With DFT (PBEsol), we obtain for Cd4TeSe3 (P-43m) (on the lattice of Hg4TeSe3) a lowest zone-centre optic mode frequency (negative when imaginary) of 42.00 1/cm.